Simulation summary

the study of adsorption in HSE06+D4 (starting from r2SCAN's structures) predicts that the (10-1) surface of Ag2Ba2Te3 (space group C2/m) has an E_ads of CO (HSE06+D4) of -0.29 eV.

the study of adsorption in HSE06+D4 (starting from r2SCAN's structures) gives the (010) surface of KSi3As3 (space group Pbam) an E_ads of CO (HSE06+D4) of -0.17 eV.

the study of adsorption in HSE06+D4 (starting from r2SCAN's structures) predicts that the (001) surface of Rh4SiAs3 (space group Pm) has an E_ads of CO (HSE06+D4) of -1.25 eV.

the study of adsorption in HSE06+D4 (starting from r2SCAN's structures) predicts that the (010) surface of hübnerite (WMnO4) has an E_ads of CO (HSE06+D4) of -0.42 eV, an E_ads of H2O (HSE06+D4) of -0.83 eV and a CO adsorption energy minus H2O adsorption energy using HSE06 with Grimme's D4 dispersion correction of 0.41 eV.

the study of adsorption in HSE06+D4 (starting from r2SCAN's structures) predicts that the (110) surface of Ga2SiSe (space group I-42d) has an E_ads of CO (HSE06+D4) of -0.42 eV.

the study of adsorption in HSE06+D4 (starting from r2SCAN's structures) gives the (100) surface of TiNi4GeO8 (space group F-43m) an E_ads of CO (HSE06+D4) of -0.62 eV, an E_ads of H2O (HSE06+D4) of -1.36 eV and a CO adsorption energy minus H2O adsorption energy using HSE06 with Grimme's D4 dispersion correction of 0.75 eV.

the study of adsorption in HSE06+D4 (starting from r2SCAN+rVV10's structures) gives the (01-15) surface of In2Hg2S (space group R-3m) an E_ads of CO (HSE06+D4) of -0.15 eV.

the study of adsorption in HSE06+D4 (starting from r2SCAN+rVV10's structures) predicts that the (010) surface of Mg2HgTe3 (space group Cc) has an E_ads of CO (HSE06+D4) of -0.52 eV.

the study of adsorption in HSE06+D4 (starting from r2SCAN's structures) gives the (20-1) surface of MoGeAs (space group C2/m) an E_ads of CO (HSE06+D4) of -1.39 eV.

the study of adsorption in HSE06+D4 (starting from r2SCAN's structures) predicts that the (010) surface of ordered CdSn0.5Si0.5N2 (space group Pmn2_1) has an E_ads of CO (HSE06+D4) of -0.85 eV.

the study of adsorption in HSE06+D4 (starting from r2SCAN's structures) predicts that the (110) surface of NiNa2P2 (space group Cmcm) has an E_ads of CO (HSE06+D4) of -0.28 eV.

the study of adsorption in HSE06+D4 (starting from r2SCAN's structures) gives the (10-11) surface of Sr2Rh3Sn (space group R-3m) an E_ads of CO (HSE06+D4) of -2.93 eV.

the study of adsorption in HSE06+D4 (starting from r2SCAN+rVV10's structures) gives the (010) surface of ordered Bi2Te2.5S0.5 (space group Cm) an E_ads of CO (HSE06+D4) of -0.26 eV.

the study of adsorption in HSE06+D4 (starting from r2SCAN+rVV10's structures) predicts that the (11-20) surface of ordered Mg0.8Cd0.2S (space group P3m1) has an E_ads of CO (HSE06+D4) of -0.56 eV.

the study of adsorption in HSE06+D4 (starting from r2SCAN's structures) gives the (20-1) surface of Ga2InTe3 (space group C2/m) an E_ads of CO (HSE06+D4) of -0.01 eV.

the study of adsorption in HSE06+D4 (starting from r2SCAN+rVV10's structures) gives the (10-14) surface of MgTiN2 (space group R-3m) an E_ads of CO (HSE06+D4) of -0.47 eV.

the study of adsorption in HSE06+D4 (starting from r2SCAN+rVV10's structures) predicts that the (001) surface of ZrSe3 (space group P2_1/m) has an E_ads of CO (HSE06+D4) of -0.13 eV.

the study of adsorption in HSE06+D4 (starting from r2SCAN+rVV10's structures) predicts that the (010) surface of CdMg2Te3 (space group Cc) has an E_ads of CO (HSE06+D4) of -0.52 eV.

the study of adsorption in HSE06+D4 (starting from r2SCAN's structures) predicts that the (100) surface of tetragonal GeO2 has an E_ads of CO (HSE06+D4) of -0.43 eV.

the study of adsorption in HSE06+D4 (starting from r2SCAN's structures) predicts that the (001) surface of CuY5Te4 (space group I4/m) has an E_ads of CO (HSE06+D4) of -2.16 eV.

the study of adsorption in HSE06+D4 (starting from r2SCAN's structures) gives the (001) surface of FeK2F5 (space group Pnma) an E_ads of CO (HSE06+D4) of -0.18 eV.

the study of adsorption in HSE06+D4 (starting from r2SCAN's structures) predicts that the (100) surface of A15 Mo3Ge (space group Pm-3n) has an E_ads of CO (HSE06+D4) of -2.11 eV.

the study of adsorption in HSE06+D4 (starting from r2SCAN's structures) gives the (001) surface of Ni2Ge3O8 (space group C2/m) an E_ads of CO (HSE06+D4) of -0.16 eV.

the study of adsorption in HSE06+D4 (starting from r2SCAN+rVV10's structures) predicts that the (001) surface of RbMg4As2P (space group P4/mmm) has an E_ads of CO (HSE06+D4) of -0.29 eV.